Q: What does r2SCAN+rVV10 give for ScCoBC [Pm] (Pm ordered phase, 100% dissimilar pairs)?
A: The ΔE_f is -0.39 eV/atom.

Task: estimate the r2SCAN result for Pt4SiGe [Pmn2_1].
Answer: ΔE_f -0.50 eV/atom

Q: What does RPA@r2SCAN give for TiFeGe [P6_3/mmc] (remark: doubtful: it includes the strain energy of another functional's geometry)?
A: The ΔE_f is -0.36 eV/atom.

Task: estimate the r2SCAN result for AuCuCl6 [R-3].
Answer: ΔE_f -0.35 eV/atom